Computed values

At the r²SCAN molecular dynamics level, the recoil ejection of Ti from the surface of bare TiO₂(110) (rutile) (Ti sitting 1.44 Å below the top atom, 5-fold coordinated to substrate O, one run after a 27.24 eV kick straight out along the normal, lateral cell area 1.15 nm², 0 K) shows a kinetic energy of the Ti along the normal (at 5.21 fs) of 25.53 eV, a kinetic energy of the Ti along the normal (at 10.64 fs) of 22.76 eV, a kinetic energy of the Ti along the normal (at 15.49 fs) of 19.06 eV, a kinetic energy of the Ti along the normal (at 22.06 fs) of 14.06 eV, a kinetic energy of the Ti along the normal (at 28.35 fs) of 11.08 eV and a kinetic energy of the Ti along the normal (at 36.95 fs) of 8.14 eV.